Calculated properties

According to r2SCAN+rVV10, MoCl$_5$ adsorbate on the clean (111) surface of copper (coverage 1.14 per nm², intact) (remark: this method missed its lab check) has an electronic adsorption energy ΔE$_{ads}$, exothermic negative of -3.84 eV.